Within r2SCAN+U, Cu2ScCrO4 (No. 164) is found to have an energy above hull of 32 meV/atom and a density of 5.05 g/cm³.